crystal & symmetry & system & functional & minimum principal value of the onsite force-constant tensor Φii of the strontium atom [eV/Å²] & intermediate principal on-site spring constant k_mid of strontium [eV/Å²] & Sr self-force constant along the stiffest principal axis [eV/Å²] \\
\hline
ZnInGaO₄ (IGZO) & R3m, No. 160 & Sr replacing Zn, ordered model, neutral & r2SCAN meta-GGA & 11.2 & 11.2 & 17.6 \\